Simulation summary

[scalar-relativistic r2SCAN] neutral K atom interacting with a neutral Y atom in vacuum, lowest state found, positive when the dipole vector (− to +) points toward Y: dipole moment μ at an interatomic distance of 0.25 Å = 3.43 D, dipole moment μ at an interatomic distance of 0.3 Å = 2.67 D, dipole moment μ at an interatomic distance of 0.35 Å = 0.00 D, dipole moment μ at an interatomic distance of 0.4 Å = 0.30 D, dipole moment μ at an interatomic distance of 0.45 Å = 0.18 D, dipole moment μ at an interatomic distance of 0.5 Å = 0.18 D